First-principles data

According to harmonic transition-state theory on r²SCAN+rVV10//rev-vdW-DF2, the surface step Si3H8* → SiH3SiH2* + SiH3* on Si-terminated tetragonal MoSi2(112) with a preadsorbed I coverage of 5.6 nm⁻² (periodic surface cell of 1.24 square nanometres) (remark: the same calculation in rev-vdW-DF2 missed its lab check on clean surfaces' barriers; the surface itself rearranges; the barrier may be far too high, as the path may not begin at the reactant's lowest pose; the layer rearranges into a higher form than its reference, and a lower one may exist; the search may have missed a lower arrangement of the layer; only an estimate, as no saddle converged) has a log10 of the rate constant of the forward reaction in s⁻¹ at 200 °C of -17.8, a log10 of the rate constant of the forward reaction in s⁻¹ at 300 °C of -12.9 and a log10 of the rate constant of the forward reaction in s⁻¹ at 400 °C of -9.4.
At the harmonic transition-state theory on r²SCAN+rVV10//rev-vdW-DF2 level, the elementary step SiH2Cl2* → SiHCl2* + H* on the EtCp-precovered (3.4 per nm²) Si-terminated CoSi2(111) surface (periodic surface cell of 1.49 square nanometres) (remark: the same calculation in rev-vdW-DF2 missed its lab check on clean surfaces' barriers; the layer has a lower arrangement that the search missed; the barrier may be too high, as the path starts above the reactants' lowest state; DFT didn't follow the whole path) shows a log10 of the rate constant of the forward reaction in s⁻¹ at 200 °C of 0.1, a log10 of the rate constant of the forward reaction in s⁻¹ at 300 °C of 2.1, a log10 of the rate constant of the forward reaction in s⁻¹ at 400 °C of 3.4 and a log10 of the probability of reaction per impinging gas molecule at 300 °C, provided the layer does not block it of -10.6.
According to harmonic transition-state theory on RPBE//rev-vdW-DF2, the elementary step Hf(N(CH3)2)2(NH3)* → Hf(N(CH3)2)2* + NH3* on the Hf/N-terminated HfN(100) surface (remark: only an estimate, as no saddle converged) has a log10 of the rate constant of the forward reaction in s⁻¹ at 200 °C of 3.9, a log10 of the rate constant of the forward reaction in s⁻¹ at 300 °C of 5.5, a log10 of the rate constant of the forward reaction in s⁻¹ at 400 °C of 6.6 and a 300 °C reverse rate constant per site at unit coverages, log10(k/s⁻¹) of 5.3.
At the harmonic transition-state theory on RPBE//rev-vdW-DF2 level, elimination of one (CH3)3CN ligand from surface-bound Mo((CH3)3CN)2(N(CH3)2)2, leaving Mo((CH3)3CN)(N(CH3)2)2* and (CH3)3CN* on Mo(110) with a 24.0 B/nm² precoverage (periodic surface cell of 1.75 square nanometres) (remark: the saddle has no imaginary mode on a rigid slab; the surface itself rearranges; the search may have missed a lower arrangement of the layer; DFT didn't follow the whole path; may be too fast, as any rise to the separated fragments isn't counted) shows a log10 of the rate constant of the forward reaction in s⁻¹ at 200 °C of 4.4, a log10 of the rate constant of the forward reaction in s⁻¹ at 300 °C of 6.0, a log10 of the rate constant of the forward reaction in s⁻¹ at 400 °C of 7.2 and a log10 of the reaction probability per gas-surface collision at 300 °C of -15.7.
At the harmonic transition-state theory on RPBE//rev-vdW-DF2 level, dissociation of adsorbed SiH2I2 into SiH2I* and I* on the Co/Si-terminated (100) surface of CoSi at a Cp precoverage of 1.9 nm⁻² (periodic surface cell of 1.56 square nanometres) (remark: it may split as it lands; the barrier may be too high, as the path starts above the reactants' lowest state) shows a log10 of the rate constant of the forward reaction in s⁻¹ at 200 °C of 6.5, a log10 of the rate constant of the forward reaction in s⁻¹ at 300 °C of 7.5 and a log10 of the rate constant of the forward reaction in s⁻¹ at 400 °C of 8.3.
At the harmonic transition-state theory on RPBE//rev-vdW-DF2 level, the reaction ZrHI3* + H* → ZrI3* + H2* on Al-terminated D023-ZrAl3(110) (remark: the saddle is only one stage's, and another may be higher; a lower path, on which other bonds change too, may exist; DFT didn't follow the whole path) shows a lg(k_f/s⁻¹) at 200 °C, site-normalised, unit coverages of 3.9, a lg(k_f/s⁻¹) at 300 °C, site-normalised, unit coverages of 5.8, a lg(k_f/s⁻¹) at 400 °C, site-normalised, unit coverages of 7.2 and a 300 °C reverse rate constant per site at unit coverages, log10(k/s⁻¹) of 8.6.
At the harmonic transition-state theory on rev-vdW-DF2 level, the reaction Al(N(CH3)2)3Cl* → Al(N(CH3)2)2Cl* + N(CH3)2* on Al/Cu-terminated θ-CuAl2(101) (remark: this method missed its lab check on barriers; the surface itself rearranges; the barrier may be too low, as DFT didn't follow the whole path) shows a log10 of the rate constant of the forward reaction in s⁻¹ at 200 °C of 11.6, a log10 of the rate constant of the forward reaction in s⁻¹ at 300 °C of 11.9, a log10 of the rate constant of the forward reaction in s⁻¹ at 400 °C of 12.0 and a 300 °C reverse rate constant per site at unit coverages, log10(k/s⁻¹) of 6.1.
At the harmonic transition-state theory on rev-vdW-DF2 level, the reaction N2H4* → NH2NH* + H* on Ru(0001) precovered with 1.3 dmpd per nm² (1.59 nm² cell, dmpd: 2,4-dimethylpentadienyl) (remark: this method missed its lab check on clean surfaces' barriers) shows a log10 of the rate constant of the forward reaction in s⁻¹ at 200 °C of 7.1, a log10 of the rate constant of the forward reaction in s⁻¹ at 300 °C of 8.2, a log10 of the rate constant of the forward reaction in s⁻¹ at 400 °C of 9.1 and a 300 °C reverse rate constant per site at unit coverages, log10(k/s⁻¹) of 1.2.
At the harmonic transition-state theory on rev-vdW-DF2 level, the reaction SiH3CH3* → SiH2CH3* + H* on Si-terminated C54-TiSi2(111) precovered with 3.9 (Cp) per nm² (1.82 nm² cell) (remark: this method missed its lab check on clean surfaces' barriers; the layer has a lower arrangement that the search missed) shows a log10 of the rate constant of the forward reaction in s⁻¹ at 200 °C of 2.0, a log10 of the rate constant of the forward reaction in s⁻¹ at 300 °C of 3.4, a log10 of the rate constant of the forward reaction in s⁻¹ at 400 °C of 4.5 and a log10 of the probability of reaction per impinging gas molecule at 300 °C, provided the layer does not block it of -9.1.
At the harmonic transition-state theory on rev-vdW-DF2 level, the reaction H2* → 2 H* on Ir(111) precovered with 5.8 I per nm² (1.03 nm² cell) (remark: this method missed its lab check on clean surfaces' barriers; an adsorbed state may be short-lived; only a state on top of the layer, and a chemisorbed one may have been missed; no saddle, as the path falls straight to the products) shows a log10 of the rate constant of the forward reaction in s⁻¹ at 200 °C of 11.2, a log10 of the rate constant of the forward reaction in s⁻¹ at 300 °C of 11.1 and a log10 of the rate constant of the forward reaction in s⁻¹ at 400 °C of 11.0.
At the harmonic transition-state theory on RPBE//rev-vdW-DF2 level, H loss from CH2CHCH2* to give CH2CCH2* and H* on the Si-terminated (111) facet of NiSi2 already carrying 15.6 Ni adatoms per nm² (periodic surface cell of 1.15 square nanometres) shows a log10 of the rate constant of the forward reaction in s⁻¹ at 200 °C of 0.9, a log10 of the rate constant of the forward reaction in s⁻¹ at 300 °C of 3.0, a log10 of the rate constant of the forward reaction in s⁻¹ at 400 °C of 4.5 and a 300 °C reverse rate constant per site at unit coverages, log10(k/s⁻¹) of 10.8.
According to harmonic transition-state theory on rev-vdW-DF2, cleavage of RuO4* into RuO3* and O* on CsCl-structured RuSi(110) with Ru/Si termination and 14.4 preadsorbed Si per nm² (periodic surface cell of 0.97 square nanometres) (remark: this method missed its lab check on clean surfaces' barriers; the surface itself rearranges; the layer rearranges into a higher form than its reference, and a lower one may exist; it may split as it lands; the barrier may be far too high, as the top wasn't joined to the reactant; no saddle, as the path falls straight to the products; may be too fast, as any rise to the separated fragments isn't counted; further bonds break past the saddle) has a log10 of the rate constant of the forward reaction in s⁻¹ at 200 °C of 6.7, a log10 of the rate constant of the forward reaction in s⁻¹ at 300 °C of 7.8 and a log10 of the rate constant of the forward reaction in s⁻¹ at 400 °C of 8.5.
According to harmonic transition-state theory on rev-vdW-DF2, N(CH3)2_ads → CH3NCH2_ads + H_ads on aluminum-terminated NiAl(100) (remark: this method missed its lab check on barriers; the barrier may be too low, as DFT didn't follow the whole path) has a log10 of the rate constant of the forward reaction in s⁻¹ at 200 °C of 5.6, a log10 of the rate constant of the forward reaction in s⁻¹ at 300 °C of 7.0, a log10 of the rate constant of the forward reaction in s⁻¹ at 400 °C of 7.9 and a 300 °C reverse rate constant per site at unit coverages, log10(k/s⁻¹) of 1.6.
At the harmonic transition-state theory on optB88-vdW//rev-vdW-DF2 level, the reaction Rh(hfac)(CO)2* → Rh(hfac)(CO)* + CO* on Rh(211) precovered with 5.6 CH3 per nm² (1.78 nm² cell, hfac: hexafluoroacetylacetonate) (remark: the same calculation in rev-vdW-DF2 missed its lab check on clean surfaces' barriers; may be too fast, as any rise to the separated fragments isn't counted) shows a log10 of the rate constant of the forward reaction in s⁻¹ at 200 °C of 7.5, a log10 of the rate constant of the forward reaction in s⁻¹ at 300 °C of 8.2, a log10 of the rate constant of the forward reaction in s⁻¹ at 400 °C of 8.7 and a log10 of the probability of reaction per impinging gas molecule at 300 °C, provided the layer does not block it of 0.0.
According to harmonic transition-state theory on rev-vdW-DF2, the reaction Ti(N(CH3)2)2Cl2* → Ti(N(CH3)2)2Cl* + Cl* on Al-terminated Al3Ti(110) precovered with 17.1 Al per nm² (1.4 nm² cell) (remark: this method missed its lab check on clean surfaces' barriers; may be too fast, as any rise to the separated fragments isn't counted) has a log10 of the rate constant of the forward reaction in s⁻¹ at 200 °C of 9.7, a log10 of the rate constant of the forward reaction in s⁻¹ at 300 °C of 10.3, a log10 of the rate constant of the forward reaction in s⁻¹ at 400 °C of 10.8 and a log10 of the reaction probability per gas-surface collision at 300 °C of -1.4.
According to harmonic transition-state theory on RPBE//rev-vdW-DF2, the reaction Al(EtCp)Cl* → AlCl* + (EtCp)* on Al/Co-terminated CoAl(110) (remark: an adsorbate's ring lies on the surface, and has nearly left its metal) has a log10 of the rate constant of the forward reaction in s⁻¹ at 200 °C of 7.8, a log10 of the rate constant of the forward reaction in s⁻¹ at 300 °C of 8.8 and a log10 of the rate constant of the forward reaction in s⁻¹ at 400 °C of 9.5.
At the harmonic transition-state theory on r²SCAN+rVV10//rev-vdW-DF2 level, the decomposition of SiH2I2* to SiHI2* + H* over silicon-terminated tetragonal WSi2(112) with preadsorbed fluorine (14.5 atoms/nm²) (periodic surface cell of 1.24 square nanometres) (remark: the same calculation in rev-vdW-DF2 missed its lab check on clean surfaces' barriers; the surface itself rearranges; the layer rearranges into a lower form than its reference; the layer has a lower arrangement that the search missed; counts from the reactant's rearranged layer; may include a further rebuilding of the surface; only an estimate, as no saddle converged) shows a log10 of the rate constant of the forward reaction in s⁻¹ at 200 °C of -4.1, a log10 of the rate constant of the forward reaction in s⁻¹ at 300 °C of -1.1 and a log10 of the rate constant of the forward reaction in s⁻¹ at 400 °C of 1.1.
At the harmonic transition-state theory on rev-vdW-DF2 level, the reaction SiCl3F* → SiCl2F* + Cl* on Ni/Si-terminated NiSi(010) (axes b < a < c) (remark: this method missed its lab check on barriers) shows a log10 of the rate constant of the forward reaction in s⁻¹ at 200 °C of 5.8, a log10 of the rate constant of the forward reaction in s⁻¹ at 300 °C of 6.9, a log10 of the rate constant of the forward reaction in s⁻¹ at 400 °C of 7.7, a 300 °C reverse rate constant per site at unit coverages, log10(k/s⁻¹) of -3.0 and a log10 of the reaction probability per gas-surface collision at 300 °C of -6.3.
According to harmonic transition-state theory on r²SCAN+rVV10//rev-vdW-DF2, the reaction Al(N(CH3)2)2(acac)* → Al(N(CH3)2)2* + acac* on Al/Cu-terminated η2-CuAl(001) (axes b < c < a) (acac: acetylacetonate) (remark: the same calculation in rev-vdW-DF2 missed its lab check on barriers; no saddle, and the path may rise further) has a log10 of the rate constant of the forward reaction in s⁻¹ at 200 °C of -1.2, a log10 of the rate constant of the forward reaction in s⁻¹ at 300 °C of 1.4, a log10 of the rate constant of the forward reaction in s⁻¹ at 400 °C of 3.3, a 300 °C reverse rate constant per site at unit coverages, log10(k/s⁻¹) of 1.7 and a log10 of the reaction probability per gas-surface collision at 300 °C of 0.0.
According to harmonic transition-state theory on r²SCAN+rVV10//rev-vdW-DF2, the reaction CH3C(CH2)O* → CH3C(CH)O* + H* on W(110) (remark: the same calculation in rev-vdW-DF2 missed its lab check on barriers) has a log10 of the rate constant of the forward reaction in s⁻¹ at 200 °C of 9.8, a log10 of the rate constant of the forward reaction in s⁻¹ at 300 °C of 10.4, a log10 of the rate constant of the forward reaction in s⁻¹ at 400 °C of 10.8 and a 300 °C reverse rate constant per site at unit coverages, log10(k/s⁻¹) of 2.9.
At the harmonic transition-state theory on RPBE//rev-vdW-DF2 level, the surface reaction Al(CH2CHCH2)I_ads → AlI_ads + CH2CHCH2_ads on Ni2Al3(10-11), Al termination shows a log10 of the rate constant of the forward reaction in s⁻¹ at 200 °C of 5.9, a log10 of the rate constant of the forward reaction in s⁻¹ at 300 °C of 7.3, a log10 of the rate constant of the forward reaction in s⁻¹ at 400 °C of 8.2 and a 300 °C reverse rate constant per site at unit coverages, log10(k/s⁻¹) of 2.8.
At the harmonic transition-state theory on optB88-vdW//rev-vdW-DF2 level, the decomposition of surface-bound NbBr5 to surface-bound NbBr4 and Br on Si-terminated NbSi2(10-12) bearing an Br precoverage of 6.5 per nm² (periodic surface cell of 1.53 square nanometres) (remark: the same calculation in rev-vdW-DF2 missed its lab check on clean surfaces' barriers; the surface itself rearranges; the barrier may be far too high, as the top wasn't joined to the reactant; no saddle, as the path falls straight to the products; may be too fast, as any rise to the separated fragments isn't counted) shows a log10 of the rate constant of the forward reaction in s⁻¹ at 200 °C of 7.6, a log10 of the rate constant of the forward reaction in s⁻¹ at 300 °C of 8.5 and a log10 of the rate constant of the forward reaction in s⁻¹ at 400 °C of 9.1.
According to harmonic transition-state theory on rev-vdW-DF2, the dissociation of adsorbed CH3N into adsorbed CH2N and H on the Al/Ru-terminated RuAl(110) surface (remark: this method missed its lab check on barriers) has a log10 of the rate constant of the forward reaction in s⁻¹ at 200 °C of 10.2, a log10 of the rate constant of the forward reaction in s⁻¹ at 300 °C of 10.6, a log10 of the rate constant of the forward reaction in s⁻¹ at 400 °C of 10.9 and a 300 °C reverse rate constant per site at unit coverages, log10(k/s⁻¹) of 8.0.
At the harmonic transition-state theory on rev-vdW-DF2 level, the reaction Ta(CH3O)5(NH3)* → Ta(CH3O)4(NH3)* + CH3O* on N-terminated ε-TaN(10-11) (remark: this method missed its lab check on barriers; the barrier may be too low, as DFT didn't follow the whole path) shows a log10 of the rate constant of the forward reaction in s⁻¹ at 200 °C of 12.9, a log10 of the rate constant of the forward reaction in s⁻¹ at 300 °C of 12.9, a log10 of the rate constant of the forward reaction in s⁻¹ at 400 °C of 12.9 and a 300 °C reverse rate constant per site at unit coverages, log10(k/s⁻¹) of -1.0.
At the harmonic transition-state theory on rev-vdW-DF2 level, the reaction H2O* + O* → 2 OH* on Si-terminated HfSi(210) (axes b < c < a) (remark: this method missed its lab check on barriers) shows a lg(k_f/s⁻¹) at 200 °C, site-normalised, unit coverages of 8.3, a lg(k_f/s⁻¹) at 300 °C, site-normalised, unit coverages of 9.0, a lg(k_f/s⁻¹) at 400 °C, site-normalised, unit coverages of 9.5 and a 300 °C reverse rate constant per site at unit coverages, log10(k/s⁻¹) of 9.0.
According to harmonic transition-state theory on rev-vdW-DF2, the surface reaction SiI3CH3(a) → CH3(a) + SiI3(a) on ZrSi2(021) terminated by Si (cell with c < a < b) (remark: this method missed its lab check on barriers; the path may rise further; only an estimate, as no saddle converged; further bonds break past the saddle) has a log10 of the rate constant of the forward reaction in s⁻¹ at 200 °C of 11.3, a log10 of the rate constant of the forward reaction in s⁻¹ at 300 °C of 11.5, a log10 of the rate constant of the forward reaction in s⁻¹ at 400 °C of 11.7, a 300 °C reverse rate constant per site at unit coverages, log10(k/s⁻¹) of 1.2 and a log10 of the reaction probability per gas-surface collision at 300 °C of 0.0.
According to harmonic transition-state theory on RPBE//rev-vdW-DF2, the reaction H2* + Cl* → HCl* + H* on Al/Sc-terminated Al3Sc(111) precovered with 8.6 Cl per nm² (1.16 nm² cell) has a lg(k_f/s⁻¹) at 200 °C, site-normalised, unit coverages of -4.8, a lg(k_f/s⁻¹) at 300 °C, site-normalised, unit coverages of -2.3, a lg(k_f/s⁻¹) at 400 °C, site-normalised, unit coverages of -0.5 and a 300 °C reverse rate constant per site at unit coverages, log10(k/s⁻¹) of 4.4.